[PBE] YSc2N3 in #71: lattice parameter a = 3.284 Å, lattice parameter b = 4.676 Å, c lattice constant = 9.874 Å, ρ = 4.838 g/cm3, average distance from each atom to its closest neighbor = 2.280 Å, shortest nearest-neighbor distance = 2.251 Å
[r2SCAN] MgZn2SeTe2 in #8, Cl-for-Se substitution (next to 1 Mg and 3 Zn), 25% Cl doping: lattice parameter a = 16.23 Å, lattice parameter b = 4.359 Å, c lattice constant = 10.19 Å
[PBEsol] ordered NaMg0.5Zn0.5As in #115, (001) biaxial strain, ε_∥ = -2%: lattice parameter a = 4.138 Å, c lattice constant = 7.199 Å
[PBEsol] MgZn5O6 in #156, F-for-O substitution (site 2 of 6), on 1 of 18 sublattice sites: lattice parameter a = 3.258 Å, c lattice constant = 15.70 Å, average bond length at the dopant site (4 nearest neighbors) = 2.173 Å, volume change per atom = 1.726 %